Calculated properties

| compound | space group | system | functional | result | expt. |
|---|---|---|---|---|---|
| K5LiCa3Ge6As12 | P-62m | - | HSE06 hybrid DFT | theoretical band gap 0.29 eV | - |
| Ni8Cu3Ga4Sn2Ge2 | P1 | - | r2SCAN meta-GGA | energy of formation -0.23 eV/atom | - |
| AgBa24N8F23(110) slab | Cm | - | r2SCAN meta-GGA | surface energy 0.32 J/m2 | - |
| Nb2RhSr2TlO9 | P-3m1 | - | r2SCAN meta-GGA | density 7.01 g/cm³; energy above competing phases 25 meV/atom; cohesive energy 5.84 eV/atom | - |
| TcTi(221) slab | Pm-3m | - | r2SCAN meta-GGA | surface energy 2.88 J/m2 | - |
| Gd2O3 | P63mc | - | r²SCAN+rVV10 | energy of formation -3.70 eV/atom | Gd2O3 (Ia-3): formation enthalpy = -1819.6 kJ/mol (298.15 K) |
| Ni3CoSi8 | Pm-3m | - | r2SCAN meta-GGA | energy of formation -0.40 eV/atom | - |
| TiGa2Li2GeO8 | P2221 | - | r2SCAN meta-GGA | density 4.86 g/cm³; energy above competing phases 13 meV/atom; cohesive energy 5.24 eV/atom | - |
| Sn2Ca6BaTl2As2Se7 | P-3m1 | - | r²SCAN+rVV10 | volume 28.0 Å³/atom | - |
| BeSiN2 | P-4m2 | start: r²SCAN, carriers: electrons | G0W0 from r²SCAN | electron mass by G0W0, in the lightest direction 0.30 mₑ; electron mass by G0W0, in the heaviest direction 0.42 mₑ; assured density-of-states mass of the electrons by G0W0 0.56 mₑ; complexity factor of the electrons by G0W0 1.9; assured complexity factor of the electrons by G0W0 1.9 | - |
| N4H16KMgZn6In2F21 | P1 | - | r2SCAN meta-GGA | hole self-trapping energy 1.43 eV; depth of the self-trapped hole's level 3.10 eV | - |
| CoCd2TeO6 | P21/c | - | r2SCAN meta-GGA | density 7.30 g/cm³; energy above competing phases 51 meV/atom; cohesive energy 3.87 eV/atom | - |
| MoWC | Pca21 | - | r2SCAN meta-GGA | net moment 0.00 μB/atom | - |
| Al5Mn2(010) slab | Cmcm | slab: large | r2SCAN meta-GGA | adsorption energy of NH by r2SCAN -0.35 eV; adsorption energy of NH2 by r2SCAN -0.97 eV; adsorption energy of NH less that of NH2 by r2SCAN 0.63 eV | - |
| Zn3Hg2GeP2Se4 | P-4m2 | - | r2SCAN meta-GGA | net moment 0.00 μB/atom | - |
| Mo16Co16Ga15 | I-43m | - | r2SCAN meta-GGA | volume 14.7 Å³/atom | - |